Crystal  Case  Theory  Remark  ¹⁷O quadrupolar coupling constant C_Q [MHz]  Asymmetry parameter of the nuclear quadrupole interaction
InGaZnO4 (amorphous)  O atom (bonded to 2 In and 1 Zn; 2.91 Å from the defect) at an O vacancy holding two H (charge +2; as one H on metal and a hydroxyl; the missing O was bonded to 3 In and 1 Zn; nearest metals In at 2.0 Å, In at 2.3 Å, In at 2.4 Å, Zn at 2.4 Å and Zn at 3.0 Å)  DFT (r2SCAN)  such values missed their lab check; a learned potential made the glass  5.11  0.55